Simulation summary

rSCAN run on LaY2Li3 in P4/mmm finished: density of states within about 0.4 eV of the Fermi level = 1.204 states/eV per atom
vdW-DF3-opt2 run on Hg3Zn2Te5 (mercury zinc telluride) in C2, monoclinic, (100) slab, 5.0 Å thick (remark: doubtful: it includes the strain energy of another functional's geometry) finished: surface energy = 0.4 J/m2
r2SCAN run on CdHg2Te3 (cadmium mercury telluride) in F222, orthorhombic, (110) slab, 6.0 Å thick finished: electron affinity = 4.2 eV
PET-OMat-S (machine-learned potential) run on NaAuC2 (sodium gold carbide) in P4/mmm, tetragonal finished: shear modulus (Hill average) = 24.55 GPa, Young's modulus (Hill average) = 63.19 GPa, Poisson's ratio (Hill average) = 0.287
HSE06 run on HfTa3Nb2N6 (hafnium tantalum niobium nitride) in P3m1, trigonal, neutral vacancy on the Hf sublattice (V_Hf), simulation box of 48 atoms finished: density of states within about 0.4 eV of the Fermi level = 0.179 states/eV per atom
r2SCAN run on NiSi2 in Fm-3m, (311) surface, 19.5 Å film finished: mean distance to the nearest neighbour = 2.296 Å, distance between the film's outermost nuclei = 18.44 Å, shortest distance between two atoms = 2.232 Å
LDA run on SbAsSe4 in Cm (remark: doubtful: it includes the strain energy of another functional's geometry) finished: energy of mixing from AsSe2 and SbSe2 in the C2/m structure = 11.51 meV/atom
vdW-DF3-opt1 run on CdSn3Se4 (cadmium tin selenide) in R-3m, rhombohedral finished: calculated band gap = 0.0 eV
r2SCAN+D3(BJ) run on Zn4SSe2Te in R3m, rhombohedral, (11-20) slab, 10.0 Å thick finished: electron affinity = 3.5 eV
PBEsol run on BeSr3N2O in P4/mmm, tetragonal, substitutional Mg impurity at the Be site (Mg_Be), 1 of 4 replaced finished: calculated widest gap near the Fermi level = 0.525 eV, calculated gap between filled and empty levels = 0.525 eV
LDA run on Pb7S2Se3Te2 in P-1, triclinic, substitutional I impurity at the Se site (I_Se) (site 1 of 2), 1 of 6 replaced finished: substitution energy = 0.1 eV
r2SCAN run on La2Pd4Sb3As in P-4m2, neutral Pd vacancy (site 2 of 3), 30-atom cell finished: mean outward shift of the defect site's first shell of neighbours = -0.071 Å, largest shift of a host atom = 0.071 Å
PBEsol run on CaV2O5 (calcium vanadium oxide) in Pmmn, orthorhombic, substitutional Fe impurity at the vanadium site (Fe_V), 1 of 8 replaced (remark: not the ground state) finished: calculated gap between filled and empty levels = 0.000 eV
MACE-MPA-0 (machine-learned potential) run on Zn4Hg2S2TeSe3 in Cm, monoclinic finished: energy of formation = -0.5 eV/atom
r2SCAN run on KHO in P21/c, monoclinic finished: shortest distance between two atoms = 0.973 Å
PBEsol run on ScAg2Sb (scandium silver antimonide) in P4/mmm, tetragonal finished: density of states within about 0.4 eV of the Fermi level = 0.344 states/eV per atom